Q: What does r2SCAN meta-GGA give for K2Na2CeO4 (C2/m) (at 600 K)?
A: The κ_L along a is 1.6 W/(m·K), the κ_lat (b axis) is 2.8 W/(m·K) and the lattice thermal conductivity along the c axis is 1.8 W/(m·K).

Task: estimate the r2SCAN meta-GGA result for hexagonal RbPbIO₆ (#182) (600 K).
Answer: κ_L along a 1.7 W/(m·K), κ_lat (b axis) 1.7 W/(m·K) and lattice thermal conductivity along the c axis 0.49 W/(m·K)

Task: estimate the r2SCAN+rVV10 result for orthorhombic K₂VAs₂ (#72) (300 K).
Answer: κ_L along a 1.2 W/(m·K), κ_lat (b axis) 0.99 W/(m·K) and lattice thermal conductivity along the c axis 4.3 W/(m·K)

Q: What does r2SCAN meta-GGA give for cubic Na₄Ga₃Ge₃O₁₂Cl (#218) (600 K)?
A: The lattice thermal conductivity κ_L is 2.0 W/(m·K), the isotopically pure lattice thermal conductivity is 2.0 W/(m·K), the κ_L at 100 nm grain size is 1.6 W/(m·K), the lattice component of thermal diffusivity is 0.88 mm²/s, the C_V per unit volume is 2.31 MJ/(m³ K) and the C_v-weighted anharmonic phonon linewidth as % of frequency is 5.2.

Task: estimate the r2SCAN meta-GGA result for monoclinic IrPTe (#14) (600 K).
Answer: κ_L along a 17 W/(m·K), κ_lat (b axis) 18 W/(m·K) and lattice thermal conductivity along the c axis 20 W/(m·K)

Task: estimate the r2SCAN meta-GGA result for monoclinic Ba₂RuO₂Se₂ (#12) (600 K).
Answer: lattice thermal conductivity κ_L 2.2 W/(m·K), isotopically pure lattice thermal conductivity 2.2 W/(m·K), κ_L at 100 nm grain size 1.7 W/(m·K), lattice component of thermal diffusivity 1.2 mm²/s, C_V per unit volume 1.81 MJ/(m³ K) and C_v-weighted anharmonic phonon linewidth as % of frequency 3.6

Task: estimate the r2SCAN meta-GGA result for monoclinic Sr₂Bi₂O₅ (#11) (300 K).
Answer: lattice thermal conductivity κ_L 3.2 W/(m·K), isotopically pure lattice thermal conductivity 3.2 W/(m·K), κ_L at 100 nm grain size 2.1 W/(m·K), lattice component of thermal diffusivity 1.7 mm²/s, C_V per unit volume 1.87 MJ/(m³ K) and C_v-weighted anharmonic phonon linewidth as % of frequency 3.0

Q: What does r2SCAN meta-GGA give for orthorhombic CsBe₄(BO₃)₃ (#62) (600 K)?
A: The lattice thermal conductivity κ_L is 2.5 W/(m·K), the isotopically pure lattice thermal conductivity is 2.6 W/(m·K), the κ_L at 100 nm grain size is 2.3 W/(m·K), the lattice component of thermal diffusivity is 0.81 mm²/s, the C_V per unit volume is 3.14 MJ/(m³ K) and the C_v-weighted anharmonic phonon linewidth as % of frequency is 2.3.

Task: estimate the r2SCAN+U result for monoclinic CuMn(PO₄)₂ (#11) (300 K).
Answer: κ_L along a 1.6 W/(m·K), κ_lat (b axis) 4.4 W/(m·K) and lattice thermal conductivity along the c axis 3.5 W/(m·K)

Task: estimate the r2SCAN+rVV10 result for monoclinic PtCr₂O₈ (#12) (300 K).
Answer: κ_L along a 2.7 W/(m·K), κ_lat (b axis) 7.3 W/(m·K) and lattice thermal conductivity along the c axis 1.1 W/(m·K)

Q: What does r2SCAN+U give for monoclinic FeTaO₄ (#13) (300 K)?
A: The κ_L along a is 10 W/(m·K), the κ_lat (b axis) is 6.7 W/(m·K) and the lattice thermal conductivity along the c axis is 11 W/(m·K).

Task: estimate the r2SCAN meta-GGA result for tetragonal Hf₂ZrPd₄Sb₄ (#121) (300 K).
Answer: lattice thermal conductivity κ_L 7.2 W/(m·K), isotopically pure lattice thermal conductivity 7.2 W/(m·K), κ_L at 100 nm grain size 3.7 W/(m·K), lattice component of thermal diffusivity 4.1 mm²/s, C_V per unit volume 1.75 MJ/(m³ K) and C_v-weighted anharmonic phonon linewidth as % of frequency 0.59

Task: estimate the r2SCAN meta-GGA result for Ba2ZnSi2O7 (C2/c) (at 600 K).
Answer: κ_L along a 2.0 W/(m·K), κ_lat (b axis) 1.5 W/(m·K) and lattice thermal conductivity along the c axis 2.1 W/(m·K)

Q: What does r2SCAN meta-GGA give for rhombohedral ScCrS₃ (#148) (600 K)?
A: The κ_L along a is 4.3 W/(m·K), the κ_lat (b axis) is 4.3 W/(m·K) and the lattice thermal conductivity along the c axis is 5.2 W/(m·K).

Task: estimate the r2SCAN meta-GGA result for MoAl4 (Cm) (at 300 K) (remark: metallic, and in good metals electrons carry most of the heat; the lattice part leaves out scattering by electrons, so may be too high).
Answer: lattice thermal conductivity κ_L 4.3 W/(m·K), isotopically pure lattice thermal conductivity 4.3 W/(m·K), κ_L at 100 nm grain size 3.2 W/(m·K), lattice component of thermal diffusivity 1.9 mm²/s, C_V per unit volume 2.30 MJ/(m³ K) and C_v-weighted anharmonic phonon linewidth as % of frequency 1.5

Q: What does r2SCAN+U give for Ba4CaMn2MoO12 (R3m) (at 300 K)?
A: The lattice thermal conductivity κ_L is 1.3 W/(m·K), the isotopically pure lattice thermal conductivity is 1.3 W/(m·K), the κ_L at 100 nm grain size is 1.2 W/(m·K), the lattice component of thermal diffusivity is 0.56 mm²/s, the C_V per unit volume is 2.30 MJ/(m³ K) and the C_v-weighted anharmonic phonon linewidth as % of frequency is 4.0.

Task: estimate the r2SCAN+U result for SrNi2F8 (C2) (at 300 K).
Answer: lattice thermal conductivity κ_L 2.1 W/(m·K), isotopically pure lattice thermal conductivity 2.1 W/(m·K), κ_L at 100 nm grain size 1.8 W/(m·K), lattice component of thermal diffusivity 0.79 mm²/s, C_V per unit volume 2.67 MJ/(m³ K) and C_v-weighted anharmonic phonon linewidth as % of frequency 3.3

Q: What does r2SCAN+U give for tetragonal BiMnIrO₆ (#102) (300 K) (remark: metallic, and in good metals electrons carry most of the heat; the lattice part leaves out scattering by electrons, so may be too high)?
A: The κ_L along a is 3.7 W/(m·K), the κ_lat (b axis) is 3.7 W/(m·K) and the lattice thermal conductivity along the c axis is 3.1 W/(m·K).

Task: estimate the r2SCAN meta-GGA result for monoclinic CsSc₅S₈ (#12) (300 K).
Answer: lattice thermal conductivity κ_L 2.9 W/(m·K), isotopically pure lattice thermal conductivity 2.9 W/(m·K), κ_L at 100 nm grain size 2.3 W/(m·K), lattice component of thermal diffusivity 1.8 mm²/s, C_V per unit volume 1.62 MJ/(m³ K) and C_v-weighted anharmonic phonon linewidth as % of frequency 2.0

Task: estimate the r2SCAN meta-GGA result for scheelite-type BaMoO₄ (300 K).
Answer: lattice thermal conductivity κ_L 2.6 W/(m·K), isotopically pure lattice thermal conductivity 2.6 W/(m·K), κ_L at 100 nm grain size 2.1 W/(m·K), lattice component of thermal diffusivity 1.3 mm²/s, C_V per unit volume 1.91 MJ/(m³ K) and C_v-weighted anharmonic phonon linewidth as % of frequency 2.4

Q: What does r2SCAN+rVV10 give for orthorhombic K₂NaGaAs₂ (#72) (300 K)?
A: The lattice thermal conductivity κ_L is 2.0 W/(m·K), the isotopically pure lattice thermal conductivity is 2.0 W/(m·K), the κ_L at 100 nm grain size is 1.5 W/(m·K), the lattice component of thermal diffusivity is 1.3 mm²/s, the C_V per unit volume is 1.49 MJ/(m³ K) and the C_v-weighted anharmonic phonon linewidth as % of frequency is 1.9.

Task: estimate the r2SCAN+rVV10 result for monoclinic Mg₂Cd₂Te₃Se (#5) (300 K).
Answer: κ_L along a 3.9 W/(m·K), κ_lat (b axis) 4.2 W/(m·K) and lattice thermal conductivity along the c axis 3.9 W/(m·K)

Q: What does r2SCAN meta-GGA give for tetragonal BaCdPF (#129) (300 K)?
A: The lattice thermal conductivity κ_L is 4.3 W/(m·K), the isotopically pure lattice thermal conductivity is 4.3 W/(m·K), the κ_L at 100 nm grain size is 2.9 W/(m·K), the lattice component of thermal diffusivity is 2.5 mm²/s, the C_V per unit volume is 1.74 MJ/(m³ K) and the C_v-weighted anharmonic phonon linewidth as % of frequency is 2.1.

Task: estimate the r2SCAN meta-GGA result for triclinic NdBO₃ (300 K).
Answer: κ_L along a 2.9 W/(m·K), κ_lat (b axis) 2.8 W/(m·K) and lattice thermal conductivity along the c axis 3.0 W/(m·K)